Compound & Symmetry & Theory & Result \\
\hline
La2Pd4Ga3Bi & P-4m2 & DFT (r2SCAN) & unscreened free-carrier plasma energy ħω_p 3.95 eV; minimum unscreened plasma energy over polarizations 2.12 eV; energy of the lowest-lying plasmon 12.51 eV; −ε′/ε″ (633 nm) 0.67; fraction of incident sunlight absorbed by an opaque specimen 37 %; T$_{vis}$ of a 10 nm film 37 % \\
Sc$_6$AuAl$_5$ & Cmmm & DFT (r2SCAN) & unscreened free-carrier plasma energy ħω_p 2.87 eV; minimum unscreened plasma energy over polarizations 2.26 eV; energy of the lowest-lying plasmon 13.97 eV; −ε′/ε″ (633 nm) 0.07; fraction of incident sunlight absorbed by an opaque specimen 44 %; T$_{vis}$ of a 10 nm film 23 % \\
Ti$_2$Mn & I4/mmm & DFT (r2SCAN) & unscreened free-carrier plasma energy ħω_p 3.58 eV; minimum unscreened plasma energy over polarizations 3.28 eV; energy of the lowest-lying plasmon 9.90 eV; fraction of incident sunlight absorbed by an opaque specimen 44 %; T$_{vis}$ of a 10 nm film 15 %; hyperbolic spectral bandwidth Δ(ħω) 0.00 eV \\
Sc$_5$CO$_5$ & C2/m & DFT (r2SCAN) & unscreened free-carrier plasma energy ħω_p 3.34 eV; minimum unscreened plasma energy over polarizations 2.78 eV; energy of the lowest-lying plasmon 1.62 eV; transparency bandwidth above the plasmon resonance 0.81 eV; fraction of incident sunlight absorbed by an opaque specimen 66 %; T$_{vis}$ of a 10 nm film 87 % \\
Li$_3$Sn$_2$ & P2$_1$/m & DFT (r2SCAN) & unscreened free-carrier plasma energy ħω_p 5.00 eV; minimum unscreened plasma energy over polarizations 2.08 eV; energy of the lowest-lying plasmon 12.83 eV; −ε′/ε″ (633 nm) 0.07; fraction of incident sunlight absorbed by an opaque specimen 37 %; T$_{vis}$ of a 10 nm film 22 % \\
RhGeTe$_4$ & C2/m & r2SCAN+rVV10 & unscreened free-carrier plasma energy ħω_p 3.96 eV; minimum unscreened plasma energy over polarizations 3.31 eV; energy of the lowest-lying plasmon 18.22 eV; −ε′/ε″ (633 nm) 0.15; fraction of incident sunlight absorbed by an opaque specimen 38 %; T$_{vis}$ of a 10 nm film 18 % \\
LiLaBi & P6$_3$/mmc & r2SCAN+rVV10 & unscreened free-carrier plasma energy ħω_p 2.62 eV; minimum unscreened plasma energy over polarizations 2.22 eV; energy of the lowest-lying plasmon 12.79 eV; fraction of incident sunlight absorbed by an opaque specimen 58 %; T$_{vis}$ of a 10 nm film 31 %; hyperbolic spectral bandwidth Δ(ħω) 0.00 eV \\
ScMgRhPd & F$\bar{4}$3m & DFT (r2SCAN) & unscreened free-carrier plasma energy ħω_p 4.35 eV; energy of the lowest-lying plasmon 11.59 eV; −ε′/ε″ (633 nm) 0.63; fraction of incident sunlight absorbed by an opaque specimen 37 %; T$_{vis}$ of a 10 nm film 38 %; mean interband ε″ (800–2500 nm) 35 \\
Ta$_3$VCr$_7$Al & P3m1 & DFT (r2SCAN) & unscreened free-carrier plasma energy ħω_p 3.12 eV; minimum unscreened plasma energy over polarizations 3.02 eV; energy of the lowest-lying plasmon 21.05 eV; fraction of incident sunlight absorbed by an opaque specimen 38 %; T$_{vis}$ of a 10 nm film 12 %; hyperbolic spectral bandwidth Δ(ħω) 0.00 eV \\
HfZrCoRh & F$\bar{4}$3m & DFT (r2SCAN) & unscreened free-carrier plasma energy ħω_p 4.35 eV; energy of the lowest-lying plasmon 12.73 eV; fraction of incident sunlight absorbed by an opaque specimen 45 %; T$_{vis}$ of a 10 nm film 30 %; mean interband ε″ (800–2500 nm) 34 \\
Y$_8$PTe$_3$Se$_3$ & R$\bar{3}$m & r2SCAN+rVV10 & unscreened free-carrier plasma energy ħω_p 2.36 eV; minimum unscreened plasma energy over polarizations 1.67 eV; energy of the lowest-lying plasmon 15.90 eV; −ε′/ε″ (633 nm) 0.28; fraction of incident sunlight absorbed by an opaque specimen 50 %; T$_{vis}$ of a 10 nm film 51 % \\
La$_2$Rh$_2$Ag & P4/mbm & DFT (r2SCAN) & unscreened free-carrier plasma energy ħω_p 3.27 eV; minimum unscreened plasma energy over polarizations 3.17 eV; energy of the lowest-lying plasmon 10.97 eV; −ε′/ε″ (633 nm) 0.02; fraction of incident sunlight absorbed by an opaque specimen 43 %; T$_{vis}$ of a 10 nm film 21 % \\
Mg$_4$CuAg$_2$ & R$\bar{3}$m & DFT (r2SCAN) & unscreened free-carrier plasma energy ħω_p 6.29 eV; minimum unscreened plasma energy over polarizations 5.31 eV; energy of the lowest-lying plasmon 9.62 eV; −ε′/ε″ (633 nm) 1.2; fraction of incident sunlight absorbed by an opaque specimen 21 %; T$_{vis}$ of a 10 nm film 29 % \\
BaAg$_2$InGa & Imm2 & DFT (r2SCAN) & unscreened free-carrier plasma energy ħω_p 4.33 eV; minimum unscreened plasma energy over polarizations 4.07 eV; energy of the lowest-lying plasmon 9.95 eV; −ε′/ε″ (633 nm) 0.45; fraction of incident sunlight absorbed by an opaque specimen 39 %; T$_{vis}$ of a 10 nm film 26 % \\
Y$_4$FeGa$_{12}$ & Im$\bar{3}$m & DFT (r2SCAN) & unscreened free-carrier plasma energy ħω_p 4.07 eV; energy of the lowest-lying plasmon 14.41 eV; −ε′/ε″ (633 nm) 0.19; fraction of incident sunlight absorbed by an opaque specimen 33 %; T$_{vis}$ of a 10 nm film 16 %; mean interband ε″ (800–2500 nm) 52 \\
Y$_2$AuGa & Amm2 & DFT (r2SCAN) & unscreened free-carrier plasma energy ħω_p 3.53 eV; minimum unscreened plasma energy over polarizations 1.89 eV; energy of the lowest-lying plasmon 12.98 eV; −ε′/ε″ (633 nm) 0.13; fraction of incident sunlight absorbed by an opaque specimen 44 %; T$_{vis}$ of a 10 nm film 32 % \\
YAg2 & I4/mmm & DFT (r2SCAN) & unscreened free-carrier plasma energy ħω_p 4.56 eV; minimum unscreened plasma energy over polarizations 4.26 eV; energy of the lowest-lying plasmon 10.64 eV; fraction of incident sunlight absorbed by an opaque specimen 48 %; T$_{vis}$ of a 10 nm film 25 %; hyperbolic spectral bandwidth Δ(ħω) 0.00 eV \\
LaPd$_2$Bi$_2$ & P2$_1$/m & r2SCAN+rVV10 & unscreened free-carrier plasma energy ħω_p 3.71 eV; minimum unscreened plasma energy over polarizations 2.96 eV; energy of the lowest-lying plasmon 11.16 eV; fraction of incident sunlight absorbed by an opaque specimen 44 %; T$_{vis}$ of a 10 nm film 28 %; hyperbolic spectral bandwidth Δ(ħω) 0.00 eV \\
ScRhIn & Pnma & DFT (r2SCAN) & unscreened free-carrier plasma energy ħω_p 3.47 eV; minimum unscreened plasma energy over polarizations 2.38 eV; energy of the lowest-lying plasmon 13.51 eV; fraction of incident sunlight absorbed by an opaque specimen 42 %; T$_{vis}$ of a 10 nm film 20 %; hyperbolic spectral bandwidth Δ(ħω) 0.00 eV \\
Zr$_3$Pd$_2$PtAl$_3$ & P$\bar{6}$2m & DFT (r2SCAN) & unscreened free-carrier plasma energy ħω_p 2.94 eV; minimum unscreened plasma energy over polarizations 1.00 eV; energy of the lowest-lying plasmon 16.03 eV; fraction of incident sunlight absorbed by an opaque specimen 43 %; T$_{vis}$ of a 10 nm film 20 %; hyperbolic spectral bandwidth Δ(ħω) 0.32 eV \\
LaScB$_{12}$ & P4/mmm & DFT (r2SCAN) & unscreened free-carrier plasma energy ħω_p 4.76 eV; minimum unscreened plasma energy over polarizations 4.34 eV; energy of the lowest-lying plasmon 1.63 eV; transparency bandwidth above the plasmon resonance 0.00 eV; fraction of incident sunlight absorbed by an opaque specimen 53 %; T$_{vis}$ of a 10 nm film 64 % \\
Sc$_4$Pd$_5$Cu & P4/mmm & DFT (r2SCAN) & unscreened free-carrier plasma energy ħω_p 5.49 eV; minimum unscreened plasma energy over polarizations 5.37 eV; energy of the lowest-lying plasmon 10.59 eV; −ε′/ε″ (633 nm) 0.36; fraction of incident sunlight absorbed by an opaque specimen 40 %; T$_{vis}$ of a 10 nm film 45 % \\
Ti$_3$Ni$_2$Al$_3$ & P$\bar{6}$2m & DFT (r2SCAN) & unscreened free-carrier plasma energy ħω_p 2.92 eV; minimum unscreened plasma energy over polarizations 2.22 eV; energy of the lowest-lying plasmon 16.10 eV; −ε′/ε″ (633 nm) 0.22; fraction of incident sunlight absorbed by an opaque specimen 39 %; T$_{vis}$ of a 10 nm film 21 % \\
Heusler Pd$_2$MnGe & Fm$\bar{3}$m & DFT (r2SCAN) & unscreened free-carrier plasma energy ħω_p 6.42 eV; energy of the lowest-lying plasmon 13.33 eV; −ε′/ε″ (633 nm) 0.31; fraction of incident sunlight absorbed by an opaque specimen 40 %; T$_{vis}$ of a 10 nm film 48 %; mean interband ε″ (800–2500 nm) 17 \\